First-principles data

compound & symmetry & system & theory & remark & result \\
\hline
lead selenide Pb$_{2}$Se$_{5}$ & P1, no. 1 & neutral lead self-interstitial (Pb$_{i}$), 35-atom supercell, Pb-rich conditions & HSE06 & - & defect formation energy -0.14 eV \\
Sc$_{2}$BiSbTe$_{6}$ & P1, no. 1 & substitutional titanium on the scandium site (Ti$_{Sc}$) (site 2 of 2), 1/6 substitution & rVV10 & - & substitution energy E$_{sub}$ 1.80 eV \\
indium tin antimonide InSnSb & F$\bar{4}$3m, no. 216 & - & r²SCAN+D3(BJ) & - & computed bandgap 0.00 eV \\
intermetallic La$_{2}$Pd$_{6}$Zn & P$\bar{3}$m1, no. 164 & (10$\bar{1}$1) face, film thickness 7.6 Å & PBEsol & - & surface energy per unit area 1.37 J m-2 \\
intermetallic RuZn$_{3}$Cd$_{3}$ & C2/m, no. 12 & - & HSE06 & - & atomic volume 18.2 Å³/atom \\
Mg$_{2}$SeTe & R3m, no. 160 & (11$\bar{2}$0) face, film thickness 10.9 Å & LDA & - & computed bandgap 2.15 eV \\
TiTa5 & P21/m & (001) surface, 16.0 Å film & HISS & - & near-Fermi-level density of states (DOS, window half-width ≈ 0.2 eV) 1.019 states/eV per atom \\
CdAt2 & R-3m & sheet, 2 layers & r²SCAN+D3(BJ) & - & effective mass of electrons 0.39 mₑ \\
ilmenite-type NiTiO$_{3}$ & - & substitutional arsenic on the nickel site (As$_{Ni}$), 1/8 substitution & r²SCAN & not the ground state & net spin magnetization integrated over the cell 13 μB; largest local magnetic moment (spin contribution) 1.633 μB \\
BaPbFeNbO$_{6}$ & F$\bar{4}$3m, no. 216 & - & LDA & - & net magnetization 0.46 μB per atom \\
palladium tin fluoride PdSnF$_{6}$ & P$\bar{3}$1c, no. 163 & - & r²SCAN & - & ΔE$_{f}$ -2.08 eV per atom \\
oP10-CrB$_{4}$ & - & - & HSE06 & - & near-Fermi-level density of states (DOS, window half-width ≈ 0.4 eV) 0.066 states/eV per atom; G$_{Hill}$ 296.1 GPa; E$_{VRH}$ 668.4 GPa; isotropic Poisson ratio (VRH) 0.129; isotropic aggregate V$_{P}$ 12.54 km/s; transverse wave speed c$_{T}$ in a polycrystalline solid 8.187 km/s \\
NaCuS & P63/mmc & neutral Na-on-Cu antisite, 24-atom cell, from the pure elements & MACE-MPA-0 (machine-learned potential) & - & defect formation energy -0.12 eV \\
Ti$_{4}$C$_{2}$AsP & P$\bar{6}$m2, no. 187 & neutral titanium vacancy (V$_{Ti}$) (site 2 of 2), 32 atoms per supercell, pure elements as reference & PBEsol & - & defect formation energy 4.90 eV \\
Hf2AuN & No. 194 & - & PBEsol & - & near-Fermi-level density of states (DOS, window half-width ≈ 0.4 eV) 0.470 states/eV per atom \\
SrPdIn4 & P21/m & Ca substituting for Sr, 1 in 4 & r²SCAN & - & substitution energy E$_{sub}$ 0.16 eV \\